1. ZnCdS2 (Pmc2_1): mBEEF (remark: doubtful: it includes the strain energy of another functional's geometry) mixing energy relative to CdS and ZnS in the P63mc structure 14.77 meV atom⁻¹